Simulation summary

Sn6SSe5 (P2/m) by SevenNet-l3i5 (machine-learned potential) -> mean atomic volume 27.3 Å^3/atom